## a free-standing (100) film of 6 cation layers cut from polar orthorhombic (Pca21) Hf0.5Zr0.5O2, polar axis c, Hf and Zr in alternate planes, 1×2 cell, bare, doped with 2 Dy for Hf and 1 O vacancy per 51 Å² cell, dopants in the second cation layer at the face with the lower vacuum level before doping
LDA on r²SCAN+rVV10 geometries results
remark: not checked against measurements; the doped film is only metastable
solution energy (taking up bixbyite Dy2O3 and giving off monoclinic HfO2): 0.337 eV per Dy
change on doping in the vacuum-level step (face with the higher vacuum level before doping minus face with the lower vacuum level before doping): 0.34 eV

## slab model of the orthorhombic Pca21 HfO₂ (100) surface (free-standing, 6 cation layers), c as the polar axis, adsorbate-free 1×2 supercell of area 51 Å² containing 2 Dy_Hf and 1 V_O, dopants in the first cation layer from the surface
r²SCAN on r²SCAN+rVV10 geometries results
remark: not checked against measurements; the doped film is only metastable
solution energy (taking up bixbyite Dy2O3 and giving off monoclinic HfO2): 0.147 eV per Dy
change on doping in the vacuum-level step (face near the dopants minus far face): -1.06 eV